shorted metal-ferroelectric-metal structure of Pca2_1 Hf0.5Zr0.5O2(001) with Ti-terminated TiN(111) as top and bottom electrodes, 8 cation planes thick, ordered alloy, rock-salt TiN strained to fit the film, single domain, polarization counted from cubic fluorite, with Si in place of all the outermost cations at its top interface, polarized toward the top interface | PBEsol on r2SCAN+rVV10 geometries (remark: the same calculation in HSE06 missed its lab check; an interface reacted) | electron barrier (interface that the polarization points away from) 0.70 eV | electron barrier (interface that the polarization points toward) 0.32 eV | hole barrier (interface that the polarization points away from) 3.31 eV | hole barrier (interface that the polarization points toward) 3.69 eV